NbW on amorphous HfO2 / DFT (r2SCAN) (remark: a learned potential made the glass; this method failed a lab check: effective work function on HfO₂) / effective work function 3.78 eV
Ba3Ti on ZrO2 / DFT (r2SCAN) (remark: a learned potential made the glass; this method failed a lab check: effective work function on HfO₂) / effective work function 3.53 eV
Ti3Au on SiO2 / DFT (r2SCAN) (remark: a learned potential made the glass) / effective work function 3.94 eV / work function of the separated electrode 3.68 eV / work of separation W_sep without relaxation 2.16 J/m2
V3Al on SiO2 / DFT (r2SCAN) (remark: a learned potential made the glass) / effective work function 3.95 eV / work function of the separated electrode 4.11 eV / work of separation W_sep without relaxation 1.36 J/m2
Ru3Co on ZrO2 / DFT (r2SCAN) (remark: a learned potential made the glass; this method failed a lab check: effective work function on HfO₂) / effective work function 4.48 eV
Ni3Zr on amorphous HfO2 / DFT (r2SCAN) (remark: a learned potential made the glass; this method failed a lab check: effective work function on HfO₂) / effective work function 3.92 eV
Ni3Be on ZrO2 / DFT (r2SCAN) (remark: a learned potential made the glass; this method failed a lab check: effective work function on HfO₂) / effective work function 4.35 eV
Tc3Sc on SiO2 / DFT (r2SCAN) (remark: a learned potential made the glass) / effective work function 3.85 eV / work function of the separated electrode 3.19 eV / work of separation W_sep without relaxation 2.53 J/m2
Hf3Tl on ZrO2 / DFT (r2SCAN) (remark: a learned potential made the glass; this method failed a lab check: effective work function on HfO₂) / effective work function 3.74 eV
Os on ZrO2 / DFT (r2SCAN) (remark: a learned potential made the glass; this method failed a lab check: effective work function on HfO₂) / effective work function 4.46 eV
Ti3V on ZrO2 / DFT (r2SCAN) (remark: a learned potential made the glass; this method failed a lab check: effective work function on HfO₂) / effective work function 3.74 eV
Co on ZrO2 / DFT (r2SCAN) (remark: a learned potential made the glass; this method failed a lab check: effective work function on HfO₂) / effective work function 4.37 eV
NiTi on ZrO2 / DFT (r2SCAN) (remark: a learned potential made the glass; this method failed a lab check: effective work function on HfO₂) / effective work function 3.86 eV
Sb3Sc on HfO2 / DFT (r2SCAN) (remark: a learned potential made the glass; this method failed a lab check: effective work function on HfO₂) / effective work function 3.72 eV
CaIn on Al2O3 / DFT (r2SCAN) (remark: a learned potential made the glass; this method failed a lab check: effective work function on HfO₂) / effective work function 3.34 eV
Co3Nb on SiO2 / DFT (r2SCAN) (remark: a learned potential made the glass) / effective work function 4.12 eV / work function of the separated electrode 4.16 eV / work of separation W_sep without relaxation 1.25 J/m2
IrMo on SiO2 / DFT (r2SCAN) (remark: a learned potential made the glass) / effective work function 4.36 eV / work function of the separated electrode 4.37 eV / work of separation W_sep without relaxation 1.45 J/m2
FeHf on ZrO2 / DFT (r2SCAN) (remark: a learned potential made the glass; this method failed a lab check: effective work function on HfO₂) / effective work function 3.76 eV
Os on HfSiO4 / DFT (r2SCAN) (remark: a learned potential made the glass; this method failed a lab check: effective work function on HfO₂) / effective work function 4.66 eV
SbW on SiO2 / DFT (r2SCAN) (remark: a learned potential made the glass) / effective work function 4.40 eV / work function of the separated electrode 4.41 eV / work of separation W_sep without relaxation 0.029 J/m2
Ti3Ir on HfO2 / DFT (r2SCAN) (remark: a learned potential made the glass; this method failed a lab check: effective work function on HfO₂) / effective work function 3.54 eV
V3Pd on ZrO2 / DFT (r2SCAN) (remark: a learned potential made the glass; this method failed a lab check: effective work function on HfO₂) / effective work function 4.05 eV
Sr3Pd on amorphous Al2O3 / DFT (r2SCAN) (remark: a learned potential made the glass; this method failed a lab check: effective work function on HfO₂) / effective work function 3.21 eV
Ir3Ni on SiO2 / DFT (r2SCAN) (remark: a learned potential made the glass) / effective work function 4.65 eV / work function of the separated electrode 4.98 eV / work of separation W_sep without relaxation 0.487 J/m2